* P4W [C2/c]: PET-MAD-S 1.6 (machine-learned potential) (remark: without LO-TO splitting) highest optical phonon frequency at Γ 509 1/cm
* Ag2Al9Ca3 [C2/m], Ge(Al) (8-fold site), 1-in-18 replacement: DFT-PBEsol near-Fermi-level density of states (DOS, window half-width ≈ 0.4 eV) 0.336 states/eV per atom